DFT results

amorphous SiO2 with 4.1 OH per nm², reaction O-H* + SiH3(NSi2H6) → O-SiH2(NSi2H6)* + H2 (first ligand exchange), 1.45 nm² cell by r²SCAN+rVV10 (remark: one patch of a glass that a learned potential made) => lower bound on the transition state's imaginary frequency 806 cm-1